| compound | system | functional | remark | r(C-H) [Å] | r(C-N) [Å] | internuclear distance of the carbon-carbon bond [Å] | vertical position with respect to the top non-H surface atom prior to adsorption [Å] |
|---|---|---|---|---|---|---|---|
| dried amorphous SiO2 surface with strained, exposed Si and a free OH density of 1.4 nm⁻² | C atom (in C3H8N; bonded to 2 H, N and C; one of 2 alike) of reacted Hf(NEtMe)4 (split into C6H16HfN2 (on O and Si) and 2 × C3H8N (on Si)), at a coverage of 0.69/nm² | r2SCAN+rVV10 | one small patch, and a learned potential made the glass; the surface is metastable, as it has a lower form; other products may be lower | 1.10 | 1.46 | 1.52 | 0.5 |